Simulation summary

Compound & Symmetry & System & Method & Result \\
\hline
Sc$_3$Si$_5$ & P1 & neutral scandium-site vacancy (VSc) (8-fold site), cell size N$_{atoms}$ = 32 & r²SCAN & N(E) within ~0.4 eV of E$_F$ 0.339 states/eV per atom \\
Hf$_2$CN & R3m & neutral hafnium-site vacancy (VHf) (next to 3 C and 1 N), cell size N$_{atoms}$ = 28 & OFR2 & N(E) within ~0.4 eV of E$_F$ 0.234 states/eV per atom \\
Mo2P3 & P-6m2 & - & HSE06 & N(E) within ~0.4 eV of E$_F$ 0.157 states/eV per atom \\
PtNb$_2$Te$_6$ & C2/m & - & rVV10 & N(E) within ~0.4 eV of E$_F$ 0.326 states/eV per atom \\
Ti$_6$Al$_2$N & P-3m1 & neutral titanium-on-aluminum antisite defect (TiAl), cell size N$_{atoms}$ = 27 & r2SCAN+rVV10 & N(E) within ~0.4 eV of E$_F$ 0.896 states/eV per atom \\
Sr2AuAl7 & P4mm & Zn substituting for Al (site 1 of 5), 1 in 28 & GGA-PBEsol & N(E) within ~0.4 eV of E$_F$ 0.308 states/eV per atom \\
FeIn$_2$O$_4$ & I4$_1$/amd & neutral iron-on-indium antisite defect (FeIn), cell size N$_{atoms}$ = 28 & GGA-PBEsol & N(E) within ~0.4 eV of E$_F$ 0.513 states/eV per atom; spin polarization near E$_F$ -95.68 %; net magnetic moment of the simulation cell (spin only) 21.22 μ_B; maximum atom-resolved spin moment 3.632 μ_B \\
Zr$_3$RuFe$_2$ & P4/mmm & - & BEEF-vdW & N(E) within ~0.4 eV of E$_F$ 0.537 states/eV per atom; spin polarization near E$_F$ 23.68 %; maximum atom-resolved spin moment 0.383 μ_B \\